Simulation summary

| Formula | Space group | Case | Method | Remark | Result | experiment |
|---|---|---|---|---|---|---|
| Al2PAs | P-4m2 | - | GFN1-xTB (tight binding) | - | lowest optical phonon at the zone centre (negative if imaginary) 85.90 cm⁻¹ | - |
| TaY2As3O | Immm | - | DFT (PBEsol) | - | lowest optical phonon at the zone centre (negative if imaginary) -88.15 cm⁻¹ | - |
| RuPdBaGe2 | I-4m2 | - | MACE-MPA-0 (machine-learned potential) | - | lowest optical phonon at the zone centre (negative if imaginary) 73.94 cm⁻¹ | - |
| Fe3Co3Ni | Fmm2 | - | MACE-MPA-0 (machine-learned potential) | - | lowest optical phonon at the zone centre (negative if imaginary) 23.07 cm⁻¹ | - |
| Al5Pt3 | Cmmm | - | EAM (force field) | doubtful: it relaxed to a cell whose proportions differ from the given one's by over 8% | lowest optical phonon at the zone centre (negative if imaginary) 69.59 cm⁻¹ | - |
| zinc silicate phase II | - | -3% uniaxial strain along [001] | DFT (PBEsol) | - | lowest optical phonon at the zone centre (negative if imaginary) 104.4 cm⁻¹; mean electronic relative permittivity 3.489; long-wavelength refractive index (mean over directions) 1.868; birefringence (extraordinary less ordinary index) -0.040 | unstrained Zn2SiO4 (willemite, R-3): refractive index 1.691 (at 589 nm), size of the birefringence 0.03 (at 589 nm) |
| Ba2TeSe2 | I4/mmm | - | SG4 | - | lowest optical phonon at the zone centre (negative if imaginary) 23.64 cm⁻¹; onset of strong absorption (10 per μm) 2.071 eV; reflectance at 589 nm 34.22 %; refractive index at 589 nm 3.747; extinction coefficient at 589 nm 0.498; refractive index at 193 nm 1.538 | - |
| Mo4RuNb | Cmmm | - | HISS | - | lowest optical phonon at the zone centre (negative if imaginary) 144.1 cm⁻¹ | - |
| Co5Ta4Ti | P4/mmm | - | PET-OMat-S (machine-learned potential) | - | lowest optical phonon at the zone centre (negative if imaginary) 44.60 cm⁻¹ | - |
| Mg2CuAl | P63/mmc | - | SevenNet-l3i5 (machine-learned potential) | - | lowest optical phonon at the zone centre (negative if imaginary) 85.55 cm⁻¹ | - |
| AgK5As2 | R-3m | - | r2SCAN meta-GGA | - | lowest optical phonon at the zone centre (negative if imaginary) 49.47 cm⁻¹ | - |
| Co6FePt | Cmmm | - | DFT (PBEsol) | - | lowest optical phonon at the zone centre (negative if imaginary) 95.07 cm⁻¹ | - |